## the (001) twin boundary in monoclinic ZrO2
r2SCAN meta-GGA results
remark: may depend on the cell's size
largest interstitial site radius, taken to the nearest atomic centre rather than the atom's surface: 2.15 angstrom

## asymmetric 61.9° grain boundary (1 -5 5)/(-7 -1 1) (Σ17) in fluorite CoSi2
r2SCAN meta-GGA results
remark: may depend on the cell's size
largest-hole radius (distance to nearest atomic nucleus): 2.30 angstrom

## 24.7° [110] (-6 6 5)/(-7 7 1) asymmetric tilt grain boundary in CsCl-type RuAl
r2SCAN meta-GGA results
largest-hole radius (distance to nearest atomic nucleus): 2.13 angstrom

## symmetric tilt grain boundary on the (114) plane about the [1-10] axis in WSi2 (C11b structure)
r2SCAN meta-GGA results
largest interstitial site radius, taken to the nearest atomic centre rather than the atom's surface: 2.04 angstrom

## the asymmetric 56.4° tilt grain boundary about [111], (-5 9 -4)/(-18 7 11) in fcc Cu
r2SCAN meta-GGA results
remark: a lower structure may exist; may depend on the cell's size
largest-hole radius (distance to nearest atomic nucleus): 1.99 angstrom

## (20-23) twin in MoP (WC prototype)
r2SCAN meta-GGA results
largest interstitial site radius, taken to the nearest atomic centre rather than the atom's surface: 2.14 angstrom

## (501)[010] STGB in β-Sn
r2SCAN meta-GGA results
remark: r2SCAN puts another bulk phase lower; a lower structure may exist; may depend on the cell's size
largest interstitial site radius, taken to the nearest atomic centre rather than the atom's surface: 2.50 angstrom

## the (22-43) twin boundary in WC-type TaN
r2SCAN meta-GGA results
largest interstitial site radius, taken to the nearest atomic centre rather than the atom's surface: 2.23 angstrom